tetragonal Al₂Ni₂PtCo(110) slab (space group P4mm), slab thickness = 8.0 Å
functional: GGA-PBEsol
net magnetic moment: 0.22 μB per atom